Simulation summary

β-gallium sesquioxide in C2/m, monoclinic, defect pair of Ti on the Ga site and C on the O site (TiGa–CO), q = -1, 4-coordinate O and 6-coordinate Ga sites, point group C1
functional: r2SCAN
defect bond length d_C-Ga (shortest): 1.874 Å
total spin magnetic moment: 0 Bohr magnetons